Simulation summary

the reaction Al(Me-amd)(CH3)* → Al(Me-amd)* + CH3* on Al/Ni-terminated NiAl(110), Me-amd: N,N'-dimethylacetamidinate by rev-vdW-DF2 -> Al-C distance in the transition state (breaking bond) 3.12 Å, magnitude of the transition state's imaginary frequency (rigid slab) 28 cm-1, net Bader charge on the adsorbate in the transition state 0.23 e, zero-point correction to the forward barrier -0.04 eV